yttrium indium hydride Y3InH4 (space group P4/mmm, #123); r2SCAN meta-GGA; electrical resistivity due to phonon scattering at 300 K along the least resistive direction 21.03 micro-ohm cm; resistivity anisotropy ρ_max/ρ_min 1.16; ρ_ph(77 K) from Ziman's formula with r2SCAN 3.65 micro-ohm cm; temperature coefficient of resistivity (TCR) due to electron-phonon scattering at 300 K, calculated with r2SCAN 0.384 % per K; Drude momentum relaxation time at T = 300 K calculated with r²SCAN 14.5 fs; r2SCAN plasma frequency 3.91 eV
RhPt3Al3Si (space group R3); DFT (PBEsol); electrical resistivity due to phonon scattering at 300 K along the least resistive direction 34.29 micro-ohm cm; resistivity anisotropy ρ_max/ρ_min 1.04; electron-phonon resistivity at 77 K in the Ziman approximation 5.73 micro-ohm cm; temperature coefficient of the phonon-limited resistivity at 300 K 0.37 % per K; Drude relaxation time at 300 K 33.3 fs; PBEsol plasma energy 2.04 eV
CaNiH3 (space group Pm-3m); DFT (PBEsol); electrical resistivity due to phonon scattering at 300 K along the least resistive direction 2.64 micro-ohm cm; resistivity anisotropy ρ_max/ρ_min 1.00; electron-phonon resistivity at 77 K in the Ziman approximation 0.14 micro-ohm cm; temperature coefficient of the phonon-limited resistivity at 300 K 0.76 % per K; Drude relaxation time at 300 K 67.6 fs; PBEsol plasma energy 5.24 eV
ZrSiTe (space group P4/nmm, #129); r2SCAN meta-GGA; electrical resistivity due to phonon scattering at 300 K along the least resistive direction 13.14 micro-ohm cm; resistivity anisotropy ρ_max/ρ_min 12.77; ρ_ph(77 K) from Ziman's formula with r2SCAN 2.03 micro-ohm cm; temperature coefficient of resistivity (TCR) due to electron-phonon scattering at 300 K, calculated with r2SCAN 0.394 % per K; Drude momentum relaxation time at T = 300 K calculated with r²SCAN 21.1 fs; r2SCAN plasma frequency 3.50 eV
Zr4C3Se (space group R-3m, #166); DFT (PBEsol); electrical resistivity due to phonon scattering at 300 K along the least resistive direction 18.61 micro-ohm cm; resistivity anisotropy ρ_max/ρ_min 4.81; electron-phonon resistivity at 77 K in the Ziman approximation 2.31 micro-ohm cm; temperature coefficient of the phonon-limited resistivity at 300 K 0.44 % per K; Drude relaxation time at 300 K 20.5 fs; PBEsol plasma energy 3.07 eV
thorium titanium nitride Th3Ti2N6 (space group I4/mmm, #139); DFT (PBEsol); electrical resistivity due to phonon scattering at 300 K along the least resistive direction 55.04 micro-ohm cm; resistivity anisotropy ρ_max/ρ_min 9.56; electron-phonon resistivity at 77 K in the Ziman approximation 10.80 micro-ohm cm; temperature coefficient of the phonon-limited resistivity at 300 K 0.393 % per K; Drude relaxation time at 300 K 7.7 fs; PBEsol plasma energy 2.84 eV
BaBi3 (space group Pm-3m); DFT (PBEsol); electrical resistivity due to phonon scattering at 300 K along the least resistive direction 42.89 micro-ohm cm; resistivity anisotropy ρ_max/ρ_min 1.00; electrical resistivity of a square nanowire 8 nm wide at 300 K 57.5 micro-ohm cm
potassium lithium antimonide K5Li5Sb2 (space group P-3m1, #164); r2SCAN meta-GGA; electrical resistivity due to phonon scattering at 300 K along the least resistive direction 8.49 micro-ohm cm; resistivity anisotropy ρ_max/ρ_min 17.53; ρ_ph(77 K) from Ziman's formula with r2SCAN 2.73 micro-ohm cm; temperature coefficient of resistivity (TCR) due to electron-phonon scattering at 300 K, calculated with r2SCAN 0.344 % per K; Drude momentum relaxation time at T = 300 K calculated with r²SCAN 53.4 fs; r2SCAN plasma frequency 2.72 eV
Ta2CAs (space group P6_3/mmc, #194); DFT (PBEsol); electrical resistivity due to phonon scattering at 300 K along the least resistive direction 13.25 micro-ohm cm; resistivity anisotropy ρ_max/ρ_min 1.26; electron-phonon resistivity at 77 K in the Ziman approximation 2.12 micro-ohm cm; temperature coefficient of the phonon-limited resistivity at 300 K 0.395 % per K; Drude relaxation time at 300 K 10.7 fs; PBEsol plasma energy 5.45 eV
intermetallic Sc2OsAg2 (space group I4/mmm, #139); DFT (PBEsol); electrical resistivity due to phonon scattering at 300 K along the least resistive direction 9.31 micro-ohm cm; resistivity anisotropy ρ_max/ρ_min 2.31; electron-phonon resistivity at 77 K in the Ziman approximation 2.40 micro-ohm cm; temperature coefficient of the phonon-limited resistivity at 300 K 0.364 % per K; Drude relaxation time at 300 K 20.4 fs; PBEsol plasma energy 4.00 eV
LiIr3CuZn (space group P-6); DFT (PBEsol); electrical resistivity due to phonon scattering at 300 K along the least resistive direction 17.78 micro-ohm cm; resistivity anisotropy ρ_max/ρ_min 3.49; electron-phonon resistivity at 77 K in the Ziman approximation 4.03 micro-ohm cm; temperature coefficient of the phonon-limited resistivity at 300 K 0.36 % per K; Drude relaxation time at 300 K 7.2 fs; PBEsol plasma energy 5.40 eV
Li4TiB4 (space group P-3m1); DFT (PBEsol); electrical resistivity due to phonon scattering at 300 K along the least resistive direction 10.19 micro-ohm cm; resistivity anisotropy ρ_max/ρ_min 2.48; electron-phonon resistivity at 77 K in the Ziman approximation 0.99 micro-ohm cm; temperature coefficient of the phonon-limited resistivity at 300 K 0.45 % per K; Drude relaxation time at 300 K 20.1 fs; PBEsol plasma energy 4.37 eV
α-Ta2C (space group P-3m1); DFT (PBEsol); electrical resistivity due to phonon scattering at 300 K along the least resistive direction 12.94 micro-ohm cm; resistivity anisotropy ρ_max/ρ_min 1.23; electron-phonon resistivity at 77 K in the Ziman approximation 1.99 micro-ohm cm; temperature coefficient of the phonon-limited resistivity at 300 K 0.40 % per K; Drude relaxation time at 300 K 26.1 fs; PBEsol plasma energy 3.56 eV
strontium nickel silicide SrNiSi3 (space group I4mm, #107); DFT (PBEsol); electrical resistivity due to phonon scattering at 300 K along the least resistive direction 14.91 micro-ohm cm; resistivity anisotropy ρ_max/ρ_min 1.97; electron-phonon resistivity at 77 K in the Ziman approximation 1.83 micro-ohm cm; temperature coefficient of the phonon-limited resistivity at 300 K 0.40 % per K; Drude relaxation time at 300 K 11.6 fs; PBEsol plasma energy 4.86 eV
hafnium copper silicide HfCuSi2 (space group P4/nmm, #129); DFT (PBEsol); electrical resistivity due to phonon scattering at 300 K along the least resistive direction 17.12 micro-ohm cm; resistivity anisotropy ρ_max/ρ_min 1.62; electrical resistivity of a square nanowire 8 nm wide at 300 K 34.4 micro-ohm cm
intermetallic YInAl2 (space group P4/mmm, #123); DFT (PBEsol); electrical resistivity due to phonon scattering at 300 K along the least resistive direction 9.03 micro-ohm cm; resistivity anisotropy ρ_max/ρ_min 1.24; electrical resistivity of a square nanowire 8 nm wide at 300 K 24.3 micro-ohm cm
Li4H (space group Pm-3m); DFT (PBEsol); electrical resistivity due to phonon scattering at 300 K along the least resistive direction 38.43 micro-ohm cm; resistivity anisotropy ρ_max/ρ_min 1.00; electron-phonon resistivity at 77 K in the Ziman approximation 2.43 micro-ohm cm; temperature coefficient of the phonon-limited resistivity at 300 K 0.48 % per K; Drude relaxation time at 300 K 8.5 fs; PBEsol plasma energy 3.87 eV
LaIr2GeSi (space group I4mm); r2SCAN meta-GGA; electrical resistivity due to phonon scattering at 300 K along the least resistive direction 9.64 micro-ohm cm; resistivity anisotropy ρ_max/ρ_min 3.01; ρ_ph(77 K) from Ziman's formula with r2SCAN 2.79 micro-ohm cm; temperature coefficient of resistivity (TCR) due to electron-phonon scattering at 300 K, calculated with r2SCAN 0.37 % per K; Drude momentum relaxation time at T = 300 K calculated with r²SCAN 16.9 fs; r2SCAN plasma frequency 4.08 eV
intermetallic CoRh2Zn (space group Fm-3m, #225); DFT (PBEsol); electrical resistivity due to phonon scattering at 300 K along the least resistive direction 7.61 micro-ohm cm; mean spin polarization of the phonon-limited electrical conductivity 87 %; unsigned mean current spin polarisation with phonon scattering alone 87 %; maximum current spin polarization in any direction (electron–phonon scattering only) 87 %
1T-NiTe2 (space group P-3m1, #164); r2SCAN meta-GGA; electrical resistivity due to phonon scattering at 300 K along the least resistive direction 25.40 micro-ohm cm; resistivity anisotropy ρ_max/ρ_min 1.08; ρ_ph(77 K) from Ziman's formula with r2SCAN 5.22 micro-ohm cm; temperature coefficient of resistivity (TCR) due to electron-phonon scattering at 300 K, calculated with r2SCAN 0.347 % per K; Drude momentum relaxation time at T = 300 K calculated with r²SCAN 8.6 fs; r2SCAN plasma frequency 4.68 eV
Nb2CP MAX phase; r2SCAN meta-GGA; electrical resistivity due to phonon scattering at 300 K along the least resistive direction 16.44 micro-ohm cm; resistivity anisotropy ρ_max/ρ_min 1.17; ρ_ph(77 K) from Ziman's formula with r2SCAN 1.67 micro-ohm cm; temperature coefficient of resistivity (TCR) due to electron-phonon scattering at 300 K, calculated with r2SCAN 0.42 % per K; Drude momentum relaxation time at T = 300 K calculated with r²SCAN 10.2 fs; r2SCAN plasma frequency 5.13 eV
intermetallic NiRhBe2 (space group Fm-3m, #225); DFT (PBEsol); electrical resistivity due to phonon scattering at 300 K along the least resistive direction 3.81 micro-ohm cm; resistivity anisotropy ρ_max/ρ_min 1.00; electron-phonon resistivity at 77 K in the Ziman approximation 0.39 micro-ohm cm; temperature coefficient of the phonon-limited resistivity at 300 K 0.42 % per K; Drude relaxation time at 300 K 30.1 fs; PBEsol plasma energy 6.53 eV
delta′-Ti2N (space group I4_1/amd, #141); r2SCAN meta-GGA; electrical resistivity due to phonon scattering at 300 K along the least resistive direction 34.96 micro-ohm cm; resistivity anisotropy ρ_max/ρ_min 1.32; ρ_ph(77 K) from Ziman's formula with r2SCAN 3.94 micro-ohm cm; temperature coefficient of resistivity (TCR) due to electron-phonon scattering at 300 K, calculated with r2SCAN 0.42 % per K; Drude momentum relaxation time at T = 300 K calculated with r²SCAN 13.4 fs; r2SCAN plasma frequency 3.09 eV
LaRhN (space group P42/mmc); DFT (PBEsol); electrical resistivity due to phonon scattering at 300 K along the least resistive direction 9.21 micro-ohm cm; resistivity anisotropy ρ_max/ρ_min 40.05; electrical resistivity of a square nanowire 8 nm wide at 300 K 11.7 micro-ohm cm
InTi2C MAX phase; DFT (PBEsol); electrical resistivity due to phonon scattering at 300 K along the least resistive direction 8.40 micro-ohm cm; resistivity anisotropy ρ_max/ρ_min 4.61; electrical resistivity of a square nanowire 8 nm wide at 300 K 18.3 micro-ohm cm
barium platinum arsenide BaPtAs (space group P-6m2, #187); r2SCAN meta-GGA; electrical resistivity due to phonon scattering at 300 K along the least resistive direction 37.58 micro-ohm cm; resistivity anisotropy ρ_max/ρ_min 15.77; ρ_ph(77 K) from Ziman's formula with r2SCAN 11.92 micro-ohm cm; temperature coefficient of resistivity (TCR) due to electron-phonon scattering at 300 K, calculated with r2SCAN 0.34 % per K; Drude momentum relaxation time at T = 300 K calculated with r²SCAN 4.6 fs; r2SCAN plasma frequency 4.41 eV
barium nickel phosphide BaNi2P2 (space group I4/mmm, #139); DFT (PBEsol); electrical resistivity due to phonon scattering at 300 K along the least resistive direction 24.17 micro-ohm cm; resistivity anisotropy ρ_max/ρ_min 2.04; electrical resistivity of a square nanowire 8 nm wide at 300 K 31.9 micro-ohm cm
intermetallic Pt4Be3 (space group P4/mmm, #123); DFT (PBEsol); electrical resistivity due to phonon scattering at 300 K along the least resistive direction 3.30 micro-ohm cm; resistivity anisotropy ρ_max/ρ_min 1.00; electron-phonon resistivity at 77 K in the Ziman approximation 0.50 micro-ohm cm; temperature coefficient of the phonon-limited resistivity at 300 K 0.39 % per K; Drude relaxation time at 300 K 25.7 fs; PBEsol plasma energy 7.60 eV
TlLi6Po (space group R-3m, #166); DFT (PBEsol); electrical resistivity due to phonon scattering at 300 K along the least resistive direction 41.94 micro-ohm cm; resistivity anisotropy ρ_max/ρ_min 2.45; electron-phonon resistivity at 77 K in the Ziman approximation 9.60 micro-ohm cm; temperature coefficient of the phonon-limited resistivity at 300 K 0.36 % per K; Drude relaxation time at 300 K 8.9 fs; PBEsol plasma energy 3.25 eV
niobium nitride Nb2N3 (space group P-4m2, #115); DFT (PBEsol); electrical resistivity due to phonon scattering at 300 K along the least resistive direction 34.85 micro-ohm cm; resistivity anisotropy ρ_max/ρ_min 3.58; electron-phonon resistivity at 77 K in the Ziman approximation 3.36 micro-ohm cm; temperature coefficient of the phonon-limited resistivity at 300 K 0.446 % per K; Drude relaxation time at 300 K 7.8 fs; PBEsol plasma energy 3.70 eV
rock-salt YP (space group Fm-3m); DFT (PBEsol); electrical resistivity due to phonon scattering at 300 K along the least resistive direction 19.48 micro-ohm cm; resistivity anisotropy ρ_max/ρ_min 1.00; electron-phonon resistivity at 77 K in the Ziman approximation 1.49 micro-ohm cm; temperature coefficient of the phonon-limited resistivity at 300 K 0.41 % per K; Drude relaxation time at 300 K 39.0 fs; PBEsol plasma energy 2.54 eV
intermetallic LiPt2In (space group P4/mmm, #123); DFT (PBEsol); electrical resistivity due to phonon scattering at 300 K along the least resistive direction 3.56 micro-ohm cm; resistivity anisotropy ρ_max/ρ_min 1.52; electron-phonon resistivity at 77 K in the Ziman approximation 0.88 micro-ohm cm; temperature coefficient of the phonon-limited resistivity at 300 K 0.35 % per K; Drude relaxation time at 300 K 21.2 fs; PBEsol plasma energy 7.06 eV